Computed values

Calculations on Nb6GeSb [Pm-3, #200] with GGA-PBEsol (remark: doubtful: the average over energy may be far from the value at the Fermi level itself, and can even change the other way) yield a DOS within ~0.2 eV of EF of 1.165 states/eV per atom.
Calculations on V4Mo3Ru2 [P-3m1] (at 4 GPa) with HSE yield a theoretical bandgap energy of 0.0 eV.
Calculations on WZnAl2 [I4/mmm, #139] with GGA-PBEsol yield a DOS within ~0.2 eV of EF of 0.084 states/eV per atom.
With GGA-PBEsol, we obtain for pyrite-type PtP2 (remark: doubtful) an electron effective mass of 0.24 m₀.
Calculations on GaBNP [C2/m, #12] with vdW-DF2 yield an electron effective mass of 0.43 m₀.
With GGA-PBEsol, we obtain for Ca2IrO4 [I4/mmm, #139] a lowest ω_opt(Γ) (< 0 if imaginary) of -104.1 cm^-1.
With GGA-PBEsol, we obtain for Ca2MgPt4Ge3 [P-4m2, #115] a cell volume per atom of 19 Å^3/atom.
With r2SCAN+rVV10, we obtain for ZrMoSe2Te2 [P2/m, #10] a crystal density of 6.455 g/cm³, an average nearest-neighbor distance of 2.681 Å, a cell length a of 6.397 Å, a lattice constant b of 3.675 Å, a cell parameter along the c axis of 6.579 Å and a cell angle beta (conventional cell) of 93.31 degrees.
Calculations on UCo2Ge2 [I4/mmm, #139] ((001) biaxial strain, ε = +1.6%) with HSE yield a DOS within ~0.2 eV of EF of 0.486 states/eV per atom, a spin polarisation near the Fermi level of -29.15 % and a maximum atom-resolved spin moment of 2.112 μB.
With LDA+SOC, we obtain for CoIn2 [Fm-3m, #225] a DOS within ~0.2 eV of EF of 0.801 states/eV per atom.
Calculations on Ca3Cd2As4 [C2/m, #12] with SOGGA yield a cell volume per atom of 23 Å^3/atom.
With PET-OMAD-S (machine-learned potential), we obtain for Tl2S [P-3m1, #164] (constrained to the Tl2Se lattice) (remark: doubtful: a control may not isolate what it is meant to, or may not be quite as described) a C44 of 12.55 GPa.
Calculations on C12H12N2Te2 [P-1, #2] (P = 1 GPa) with HSE06+D3(BJ) (remark: doubtful: the cell isn't fully relaxed) yield a theoretical bandgap energy of 2.1 eV.
With PET-OMAD-S (machine-learned potential), we obtain for MgPbSn2Te4 [P2/m, #10] a cell volume per atom of 30 Å^3/atom.
Calculations on BaIrGeO6 [P312, #149] ((0001) biaxial strain, ε = +2%) with r²SCAN (remark: doubtful) yield a ΔE vs. the undeformed cell of 8.901 meV per atom.
With WC, we obtain for CoRuCuAl2 [P4mm] (+3.6% shear strain between [001] and [100]) a DOS within ~0.2 eV of EF of 0.711 states/eV per atom.
With MACE-MPA-0 (machine-learned potential), we obtain for In4BiAs2Sb [C222] (C222 order) a formation enthalpy of -0.1 eV atom⁻¹.
Calculations on FeAu2In [Pmmm, #47] (uniaxial ε_[100] = +3%, ε⊥ = 0) with PET-OMat-S (machine-learned potential) yield a ΔE vs. the undeformed cell of 7.155 meV per atom and a stress along the uniaxial loading direction (positive for tension) of 4.130 GPa.
Calculations on Mg3CuO4 [Cmmm, #65] with r²SCAN yield a cell length a of 6.068 Å, a lattice constant b of 8.169 Å, a cell parameter along the c axis of 3.023 Å, a crystal density of 4.443 g/cm³ and an average nearest-neighbor distance of 2.021 Å.
With r²SCAN, we obtain for Sr3PtIn3Sn2 [P-62m, #189] (uniaxial [0001] strain of +0.5%) a DOS within ~0.2 eV of EF of 0.371 states/eV per atom.
Calculations on ordered Hf0.5Ti0.5Au [C2/m, #12] with r²SCAN yield a shortest center-to-vertex distance in the Hf coordination polyhedron of 2.854 Å and a maximum first-shell bond length around hafnium of 3.801 Å.
Calculations on double perovskite LiLa2TaO6 (P = 3 GPa) with HSE yield an electron effective mass of 1.02 m₀.
With HSE, we obtain for CaCdPH [P63mc] (-1% biaxial strain in the (0001) plane) a theoretical direct band gap of 2.507 eV, a hole effective mass (harmonic mean over directions) of 0.561 m₀, a ΔE vs. the undeformed cell of 1.500 meV per atom and a mean in-plane normal stress in the tension-positive convention of -1.208 GPa.
Calculations on Pt3Hg5 [Cmmm, #65] (constrained to the Pt3Ag5 lattice) with LDA (remark: doubtful) yield a DOS within ~0.2 eV of EF of 0.277 states/eV per atom.